First-principles data

crystal	system	functional	remark	result
(0001) face of ruthenium with 25% of its hcp hollows filled by oxygen in a 2×2 superstructure	Si atom (bonded to 4 I, and to O of the surface) of intact adsorbed SiI4, surface concentration Γ = 0.99 nm⁻²	r2SCAN ΔSCF on r2SCAN+rVV10 geometries	not checked against measurements; at best metastable, as a reacted form is lower	Si 2p3/2 BE shift from Si with 4 bonded I neighbors in SiI4 vapor (WF of the adsorbate-free surface added) -2.26 eV; initial-state Si 2p3/2 binding energy shift (vs. Si bound to 4 I in gaseous SiI4, work function of the adsorbate-free surface added) 0.50 eV; final-state (FS) term of the Si 2p3/2 CLS (ref. Si bound to 4 I in SiI4 gas, adsorbate-free surface WF added) -2.76 eV
dimer-reconstructed Si0.5Ge0.5(100) bearing OH on Si and H on Ge in all dimers, in an alternating left-right pattern along the row	Si atom (in C3H9Si; bonded to 3 C, and to O of the surface) of reacted SiHMe3 (split into C3H10OSi (with OH from the slab, with no bond to the surface) and H (on Si)), surface concentration Γ = 0.82 nm⁻²	r2SCAN ΔSCF on r2SCAN+rVV10 geometries	not checked against measurements; one random arrangement of the alloy; other products may be lower	core-level Si 2p3/2 binding-energy shift (relative to Si bonded to H and 3 C in gaseous SiHMe3) -0.82 eV; initial-state part of the Si 2p3/2 shift (relative to Si bonded to H and 3 C in gaseous SiHMe3) 0.36 eV; final-state (screening) part of the Si 2p3/2 shift (relative to Si bonded to H and 3 C in gaseous SiHMe3) -1.18 eV
amorphous Ta2O5 with 4.7 OH per nm²	Si atom (in C5H16NSi, which has no bond to the surface; bonded to 3 C and N) of reacted SiMe3(NMe2) (turned into C5H16NSi (with H from the slab, with no bond to the surface)), coverage 0.79 per nm²	PBEsol ΔSCF on r2SCAN+rVV10 geometries	not checked against measurements; one small patch, and a learned potential made the glass; the surface is metastable, as it has a lower form; other products may be lower	Si 2p3/2 core-level shift relative to Si bonded to N and 3 C in gas-phase SiMe3(NMe2) 0.55 eV
clean m-ZrO2(001)	Si atom (in C3H9Si; bonded to 3 C, and to O of the surface) of reacted SiMe3Cl (split into C3H9Si (on O) and Cl (on Zr)), surface concentration Γ = 0.93 nm⁻²	r2SCAN ΔSCF on r2SCAN+rVV10 geometries	not checked against measurements; the surface is metastable, as it has a lower form; other products may be lower	Si 2p3/2 binding energy shift relative to Si bonded to 3 C and one Cl in gas-phase SiMe3Cl -0.89 eV; initial-state part of the Si 2p3/2 shift relative to Si bonded to 3 C and Cl in gaseous SiMe3Cl 0.13 eV; final-state component of the Si 2p3/2 XPS shift relative to Si with 3 C and Cl neighbors in gaseous chlorotrimethylsilane -1.02 eV
rutile SnO2(110) hydroxylated to 4.7 terminal OH and 4.7 bridging OH per nm²	Si atom (in SiH3; bonded to 3 H, and to O of the surface) of the adsorbed product of the step O-H* + SiH3(NiPr2) → O-SiH3* + HNiPr2, surface concentration Γ = 0.78 nm⁻²	HSE06 ΔSCF on r2SCAN+rVV10 geometries	not checked against measurements; the product may have lower forms	Si 2p3/2 core-level shift (CLS) referenced to Si coordinated by 3 H and N in gas-phase SiH3(NiPr2) -0.28 eV
clean Si(100)-p(2×2) with buckled dimers	Si atom (in Cl3Si; bonded to 3 Cl, and to Si of the surface) of the adsorbed product of the step SiCl3* → SiCl2* + Cl* (earlier: Si2Cl6 dissociates at its bond to SiCl3; SiCl3 = trichlorosilyl), surface concentration Γ = 0.85 nm⁻²	HSE06 ΔSCF on r2SCAN+rVV10 geometries	not checked against measurements; the product may have lower forms	Si 2p3/2 binding energy shift relative to Si bonded to 3 Cl and Si in gas-phase Si2Cl6 -1.86 eV
hydroxylated anatase TiO2(001), with 4.7 terminal OH per nm²	Si atom (in Cl5Si2; bonded to 3 Cl and Si) of the adsorbed product of the step O-H* + Si2Cl6 → O-Si(SiCl3)Cl2* + HCl (SiCl3 = trichlorosilyl), coverage 0.78 per nm²	HSE06 ΔSCF on r2SCAN+rVV10 geometries	not checked against measurements; the real surface's full reconstruction is left out; the product may have lower forms	Si 2p3/2 binding energy shift relative to Si bonded to 3 Cl and Si in gas-phase Si2Cl6 -1.07 eV
Ir(111), with a quarter layer of O in fcc hollows (2×2)	Si atom (bonded to F and 3 C) of intact adsorbed SiMe3F, coverage 0.98 per nm²	RPBE ΔSCF on r2SCAN+rVV10 geometries	not checked against measurements; the hole is probably overscreened in this small cell	core-level Si 2p3/2 binding-energy shift (relative to Si bonded to F and 3 C in gaseous SiMe3F, after adding the adsorbate-free surface's work function) -0.38 eV
chlorinated α-Al2O3 (0001), terminal Cl at 5.1 nm⁻², bridging OH at 5.1 nm⁻²	Si atom (in C4H13N2Si; bonded to H and 2 N, and to O of the surface) of the adsorbed product of the step O-H* + SiH(NMe2)3 → O-SiH(NMe2)2* + HNMe2, surface concentration Γ = 0.73 nm⁻²	r2SCAN ΔSCF on r2SCAN+rVV10 geometries	not checked against measurements; the product may have lower forms	ΔBE(Si 2p3/2) relative to Si bonded to H and 3 N in gas-phase SiH(NMe2)3 2.54 eV; initial-state part of the Si 2p3/2 shift (relative to Si bonded to H and 3 N in gaseous SiH(NMe2)3) 3.45 eV; final-state (screening) part of the Si 2p3/2 shift (relative to Si bonded to H and 3 N in gaseous SiH(NMe2)3) -0.91 eV
pristine Mo(110)	Si atom (in SiH2; bonded to 2 H, and to 4 Mo of the surface) of reacted SiH3Cl (split into SiH2 (on Mo), H (on Mo) and Cl (on Mo)), surface concentration Γ = 0.89 nm⁻²	RPBE ΔSCF on r2SCAN+rVV10 geometries	not checked against measurements; other products may be lower	ΔBE(Si 2p3/2) vs. Si bonded to 3 H and Cl in SiH3Cl(g) (adsorbate-free surface work function added) -4.32 eV
zinc-blende ZnS(110) with one H2S per outermost Zn, two thirds intact and one third as SH + H	Si atom (in Cl5Si2; bonded to 2 Cl and Si, and to S of the surface) of the adsorbed product of the step S-H* + Si2Cl6 → S-Si(SiCl3)Cl2* + HCl (SiCl3 = trichlorosilyl), surface concentration Γ = 0.82 nm⁻²	PBEsol ΔSCF on r2SCAN+rVV10 geometries	not checked against measurements; the surface is metastable, as it has a lower form; the product may have lower forms	Si 2p3/2 binding energy shift relative to Si bonded to 3 Cl and Si in gas-phase Si2Cl6 -2.22 eV
α-cristobalite SiO2(101) with a surface NH2 density of 4.9 nm⁻²	Si atom (in Cl5Si2; bonded to 2 Cl and Si, and to N of the surface) of the adsorbed product of the step N-H* + Si2Cl6 → N-Si(SiCl3)Cl2* + HCl (SiCl3 = trichlorosilyl), surface concentration Γ = 0.61 nm⁻²	HSE06 ΔSCF on r2SCAN+rVV10 geometries	not checked against measurements; one of several forms of this termination; the surface is metastable, as it has a lower form; the product may have lower forms	Si 2p3/2 binding energy shift relative to Si bonded to 3 Cl and Si in gas-phase Si2Cl6 -2.11 eV
clean m-HfO2(001)	Si atom (in H7NSi3; bonded to 3 H and N) of reacted trisilylamine (split into H8NSi3 (on Hf and O) and H (on Hf)), surface concentration Γ = 0.95 nm⁻²	HSE06 ΔSCF on r2SCAN+rVV10 geometries	not checked against measurements; the surface is metastable, as it has a lower form; other products may be lower	Si 2p3/2 core-level shift (CLS) referenced to Si coordinated by 3 H and N in gas-phase SiH3(NSi2H6) -0.73 eV
pristine β-Si3N4(10-10)	Si atom (bonded to 2 H and 2 Cl) of intact adsorbed SiH2Cl2, surface concentration Γ = 0.76 nm⁻²	r2SCAN ΔSCF on r2SCAN+rVV10 geometries	not checked against measurements; at best metastable, as a reacted form is lower	ΔBE(Si 2p3/2) vs. Si bonded to 2 H and 2 Cl in SiH2Cl2(g) -0.41 eV; ΔE_initial(Si 2p3/2) relative to Si bonded to 2 H and 2 Cl in SiH2Cl2(g) 1.07 eV; final-state contribution to the Si 2p3/2 core-level shift relative to Si bonded to 2 H and 2 Cl in gas-phase SiH2Cl2 -1.48 eV
(111)-oriented CoSi2 with a bare surface ending in the atomic planes Si, Co, Si	Si atom (bonded to 3 H, and to Co and Si of the surface) of intact adsorbed SiH3, surface concentration Γ = 0.91 nm⁻²	RPBE ΔSCF on r2SCAN+rVV10 geometries	not checked against measurements	Si 2p3/2 BE shift from Si with 4 bonded H neighbors in SiH4 vapor (WF of the adsorbate-free surface added) -2.10 eV
bare MgO(100)	Si atom (in a molecule with no bond to the surface; bonded to N and 3 C; one of 2 alike) of intact adsorbed SiMe3(NHSiMe3), coverage 0.71 per nm²	r2SCAN ΔSCF on r2SCAN+rVV10 geometries	not checked against measurements	Si 2p3/2 core-level shift relative to Si bonded to N and 3 C in gas-phase SiMe3(NHSiMe3) -0.46 eV; initial-state part of the Si 2p3/2 shift (relative to Si bonded to N and 3 C in gaseous SiMe3(NHSiMe3)) 0.30 eV; final-state (screening) part of the Si 2p3/2 shift (relative to Si bonded to N and 3 C in gaseous SiMe3(NHSiMe3)) -0.76 eV